First-principles data

Calculations on La2NiZn in R3m with HSE06 (remark: doubtful: it relaxed to a cell whose proportions differ from the given one's by over 8%) yield a calculated E_gap of 0.00 eV.
With HSE06, we obtain for HfCoP in P6̄m2 a calculated E_gap of 0.00 eV.
With HSEsol, we obtain for ZrPtSi2 in R-3m a calculated E_gap of 0.00 eV.
With r2SCAN+D3(BJ)-ATM, we obtain for CsNaPdH₂ in I4mm a calculated E_gap of 0.60 eV.